Q: What does DFT (PBEsol) give for V_Te⁰ (site 4 of 6) in MgCd₂Zn₃Te₆ (No. 25) (24-atom cell)?
A: The computed width of the largest electronic gap close to EF is 1.036 eV and the computed energy gap between occupied and unoccupied states is 1.036 eV.

Task: estimate the DFT (PBEsol) result for a neutral Sn vacancy in CaSnN2 (R-3m) (28-atom cell).
Answer: total magnetic moment per cell 3.99 μB and largest on-site spin moment 0.361 μB

Q: What does hybrid DFT (HSE06) give for CaY₂O₄ (No. 227)?
A: The vL (polycrystal) is 6.677 km s⁻¹, the polycrystalline transverse sound velocity is 3.488 km s⁻¹ and the θD from elastic constants is 463.6 K.

Task: estimate the PET-OMat-S (machine-learned potential) result for FeCoNi₄ (No. 25).
Answer: volume per atom 11 Å^3/atom

Task: estimate the DFT (r2SCAN) result for the (100) surface of NiCu5 (C2/m) (15.0 Å film).
Answer: electron work function 4.4 eV

Q: What does r2SCAN+SOC give for Sb substituting for Sn (next to 3 Ge and 1 Si) in Si2GeSn (P3m1) (1 in 12)?
A: The computed energy gap between occupied and unoccupied states is 0.000 eV.

Task: estimate the MS0 result for Sb_Se in 2Ha-TaSe₂ (25% Sb).
Answer: average DOS within approximately ±0.4 eV of the Fermi level 0.584 states/eV per atom

Q: What does SOGGA11 give for Zr₅Se₃S (No. 8) (remark: doubtful: it includes the strain energy of another functional's geometry)?
A: The ΔE_mix vs. I4/m Zr₅Se₄ and I4/m Zr₅S₄ is 2.013 meV atom⁻¹.

Q: What does hybrid DFT (HSE06) give for Tl₄Cr₂F₂I₃Cl₃ (No. 5)?
A: The electron effective mass m* is 0.40 mₑ.

Q: What does hybrid DFT (HSE06) give for V_Rb⁰ in RbScIn₂Cl₆ (No. 146) (40-atom cell)?
A: The computed width of the largest electronic gap close to EF is 1.715 eV, the computed energy gap between occupied and unoccupied states is 0.957 eV, the total magnetic moment per cell is 1 μB and the largest on-site spin moment is 0.403 μB.

Q: What does DFT (r2SCAN) give for the (11-20) surface of Ga2BP3 (P3m1) (5.4 Å film)?
A: The ionization energy is 5.3 eV.

Task: estimate the DFT (PBEsol) result for TiNb(110) (No. 123) (14.5 Å film).
Answer: average DOS within approximately ±0.2 eV of the Fermi level 1.611 states/eV per atom

Task: estimate the DFT (PBEsol) result for Ti substituting for Y in ThSi2-type YSi2 (I41/amd) (1 in 10).
Answer: average DOS within approximately ±0.4 eV of the Fermi level 0.444 states/eV per atom

Q: What does hybrid DFT (HSE06) give for HfTa₂MoC₄(010) (No. 12) (7.9 Å film)?
A: The average DOS within approximately ±0.2 eV of the Fermi level is 0.314 states/eV per atom.

Q: What does N12-SX give for Na₂AgCl₃(110) (No. 139) (11.1 Å film)?
A: The computed bandgap energy is 3.7 eV.

Q: What does WC give for Ga_Ge (next to 2 Ge and 2 Sn) in SnGe₄C (No. 119) (1 in 20)?
A: The average DOS within approximately ±0.4 eV of the Fermi level is 0.174 states/eV per atom.

Q: What does DFT (PBEsol) give for Si substituting for Ge in ZnGeO3 (Pnma) (1 in 8)?
A: The substitution energy E_sub is -2.7 eV.

Q: What does hybrid DFT (HSE06) give for Sn₅Si₂Ge₇ (No. 160)?
A: The average DOS within approximately ±0.4 eV of the Fermi level is 0.042 states/eV per atom.

Q: What does PET-MAD-S 1.6 (machine-learned potential) give for LaAuGe₂ (No. 11)?
A: The volume per atom is 22 Å^3/atom.

Task: estimate the hybrid DFT (HSE06) result for the (100) surface of Ba4Ag2O (P21/m) (14.6 Å film).
Answer: average DOS within approximately ±0.2 eV of the Fermi level 0.598 states/eV per atom

Task: estimate the hybrid DFT (HSE06) result for a film with its surfaces parallel to the (112̄0) planes of NiAuSnSb (about 10 Å thick (on the ordered crystal's own axes), with Pb for the outermost Sn).
Answer: average DOS within approximately ±0.2 eV of the Fermi level 0.367 states/eV per atom

Q: What does GW (G0W0 from r2SCAN) give for BiPS (No. 1) (remark: doubtful: the cells may differ in a second way, such as a distortion that only some of them made, so their differences needn't come from the stated change)?
A: The computed bandgap energy is 0.9 eV.

Task: estimate the MACE-MPA-0 (machine-learned potential) result for a neutral Co interstitial in Co9B2Ge4 (I-42m) (30-atom cell, from the pure elements).
Answer: E_form 0.6 eV

Q: What does HSEsol give for an isolated sheet of MnAs₂F₁₂ (No. 2) (1 layer)?
A: The computed bandgap energy is 5.2 eV.

Q: What does rev-vdW-DF2 give for Bi_Te (site 1 of 4) in PtSTe (No. 6) (1 in 8) (remark: doubtful: it includes the strain energy of another functional's geometry)?
A: The substitution energy E_sub is 0.1 eV.

Task: estimate the DFT (PBEsol) result for YInV₂O₈(100) (No. 119) (7.0 Å film).
Answer: E_vac − E_CBM 4.8 eV

Q: What does DFT (r2SCAN) give for Cᵢ⁰ in Ir₇Ga (No. 225) (32-atom cell)?
A: The average DOS within approximately ±0.4 eV of the Fermi level is 0.748 states/eV per atom.

Q: What does DFT (r2SCAN) give for Zr_Ta in D022 TaAl₃ (No. 139) (1 in 9)?
A: The average DOS within approximately ±0.4 eV of the Fermi level is 0.185 states/eV per atom.

Q: What does DFT (PBEsol) give for ZrNb₃CN₃ (No. 156)?
A: The stiffness matrix element C33 is 601.6 GPa, the stiffness matrix element C44 is 137.1 GPa, the VRH Poisson's ratio is 0.274, the vL (polycrystal) is 8.110 km s⁻¹, the polycrystalline transverse sound velocity is 4.522 km s⁻¹ and the θD from elastic constants is 676.7 K.

Task: estimate the GAM result for the (001) surface of BaTiO3 (C2/m) (18.1 Å film).
Answer: computed bandgap energy 3.2 eV
As measured, bulk BaTiO3 (tetragonal, P4mm) has a band gap of 3.2 eV.

Task: estimate the DSH result for V_Se⁰ in IrGeSe (No. 2) (36-atom cell).
Answer: computed width of the largest electronic gap close to EF 0.437 eV and computed energy gap between occupied and unoccupied states 0.437 eV

Q: What does DFT (PBEsol) give for Tc_Mn in a sheet of Mn₂NiO₈ (1 in 6) (remark: doubtful)?
A: The ionization energy is 7.6 eV.